When Ni on Zr's site in monoclinic ZrO2 (P21/c) (charge +2, spin 1, about C1 symmetry, nucleus: Ni with 6 O at 1.84 to 2.00 Å, part of the defect, 1.92 Å from the atom with the most spin) is calculated with HSE06 hybrid DFT (remark: transition-metal guests' couplings missed their lab check; a lower, rearranged state exists; much of the isotropic part may be the PAW potential's error; the orbital term is left out, and may be large), the isotropic ⁶¹Ni hyperfine coupling a is 9.30 MHz.

We ran PBEsol on HSE06 geometries on the Ni-In pair (Ni_i–In_Si) in diamond cubic silicon (charge 0, spin 1/2, about Cs symmetry, nucleus: Ni with 5 Si at 2.27 to 2.37 Å and 1 In at 2.53 Å, part of the defect and with the most spin) (remark: transition-metal guests' couplings missed their lab check; much of the isotropic part may be the PAW potential's error; the orbital term is left out, and may be large) and found that its isotropic ⁶¹Ni hyperfine coupling a is 21.2 MHz.